We ran r2SCAN meta-GGA on CaNiIr$_{2}$Ga$_{4}$ (R-3m) and found that its Ca 3d partial density of states at the Fermi level per eV per Ca atom is 0.45, its Ni 3d partial density of states at the Fermi level per eV per Ni atom is 0.65, its Ir 5d partial density of states at the Fermi level per eV per Ir atom is 0.63, its Ga 4s partial density of states at the Fermi level per eV per Ga atom is 0.059 and its Ga 4p partial density of states at the Fermi level per eV per Ga atom is 0.30.
We ran r2SCAN meta-GGA on BaPt4Zn9 (I4/mcm) and found that its R at λ = 450 nm is 54 %, its R at λ = 550 nm is 64 %, its R at λ = 633 nm is 70 % and its R at λ = 650 nm is 70 %.